Calculated properties

compound & space group & system & method & remark & result \\
\hline
orthorhombic SnCoCu$_{2}$S$_{4}$ & #42 & +3% uniaxial strain along [010], other dimensions held & PBEsol & - & average nearest-neighbor distance 2.276 Å; shortest Co–neighbor distance in the first coordination shell 2.230 Å; distance from cobalt to the furthest atom in its first coordination sphere 2.231 Å \\
monoclinic TiSiO$_{4}$ & #3 & +2.4% biaxial strain in the (001) plane & r²SCANh & - & calculated energy gap 5.0 eV \\
trigonal ordered Ga$_{0.5}$Al$_{0.5}$P$_{0.5}$As$_{0.5}$ & #156 & -1% biaxial strain in the (0001) plane & PBEsol & - & cell volume per atom 21 Å³/atom \\
cubic ordered InSb$_{0.5}$As$_{0.5}$ & #216 & - & PBEsol & - & crystal density 5.687 g/cc; average nearest-neighbor distance 2.688 Å; lattice parameter along the a axis 12.58 Å \\
orthorhombic NiK$_{2}$Si$_{2}$O$_{6}$ & #43 & - & PBE+U & - & formation energy -2.6 eV per atom \\
cubic Pb$_{4}$C$_{3}$Ge & #215 & -1.5% uniaxial strain along [110] & PBE & - & DOS within ~0.2 eV of E$_{F}$ 0.199 states/eV per atom; ΔE vs. the undeformed cell 1.492 meV/atom; uniaxial normal stress (compression negative) -1.340 GPa \\
tetragonal CuNi$_{3}$ & #139 & +3% uniaxial strain along [110] & MEAM (force field) & - & ΔE vs. the undeformed cell 5.946 meV/atom; uniaxial normal stress (compression negative) 5.389 GPa \\
Janus SnSSe & #156 & - & LDA & - & calculated E$_{g}$ (direct) 0.993 eV \\
hexagonal CrTiSb & #189 & - & rev-vdW-DF2 & - & net spin moment 0.6 Bohr magnetons per atom \\
tetragonal ordered Hf$_{0.75}$Ti$_{0.25}$O$_{2}$ & #121 & at 12 GPa & revTPSS & - & calculated energy gap 3.6 eV \\
orthorhombic B$_{8}$N$_{7}$P & #42 & - & PBEsol & doubtful: it includes the strain energy of another functional's geometry & formation energy -0.9 eV per atom \\
monoclinic ordered In$_{0.125}$Ga$_{0.875}$Se$_{0.5}$S$_{0.5}$ & #8 & -2% uniaxial strain along [010] & PBE+D3 & - & cell volume per atom 24 Å³/atom \\
tetragonal ordered Cs$_{2}$Na$_{0.5}$Li$_{0.5}$SbCl$_{6}$ & #139 & - & AM05 & - & calculated energy gap 1.0 eV \\
trigonal ordered In$_{0.5}$Al$_{0.5}$N & #156 & -1.5% uniaxial strain along [0001] & LDA & - & conduction-band effective mass 0.15 m0 \\
Cs4TiGeCl12 & R-3m & - & PBE & without LO-TO splitting & highest-frequency Γ mode without LO–TO splitting 340 cm⁻¹ \\
CdZn5SeTe5 & P3m1 & +0.8% biaxial strain in the (11-20) plane & PBEsol & - & cell volume per atom 28 Å³/atom \\
tetragonal ordered Al$_{0.5}$Ga$_{0.5}$P & #115 & - & PET-OMAD-S (machine-learned potential) & without LO-TO splitting & highest-frequency Γ mode without LO–TO splitting 426 cm⁻¹ \\
tetragonal CuNaO & #139 & -3.6% biaxial strain in the (001) plane, other dimensions held & PBE & - & ΔE vs. the undeformed cell 20.49 meV/atom \\
orthorhombic Mo$_{6}$Ti & #69 & -1.6% biaxial strain in the (010) plane & EAM (force field) & - & ΔE vs. the undeformed cell 11.05 meV/atom; mean in-plane stress σ$_{∥}$ (positive = tensile) -7.169 GPa \\
PbSnP2 & P-6m2 & - & PET-MAD-S 1.6 (machine-learned potential) & - & formation energy 0.2 eV per atom \\
orthorhombic NiPdGe$_{2}$ & #31 & -3.6% biaxial strain in the (001) plane & PET-OMat-S (machine-learned potential) & - & cell volume per atom 15 Å³/atom \\
monoclinic ordered Si$_{0.5}$Ge$_{0.5}$ & #8 & -2% biaxial strain in the (010) plane & PBEsol & - & mean in-plane stress σ$_{∥}$ (positive = tensile) -3.812 GPa \\
orthorhombic ZrAu$_{2}$PbSe$_{4}$ & #44 & - & MS2 & doubtful: it includes the strain energy of another functional's geometry & formation energy -0.3 eV per atom \\
rhombohedral TaNbCSi & #160 & - & SevenNet-l3i5 (machine-learned potential) & - & bulk elastic modulus 179 GPa \\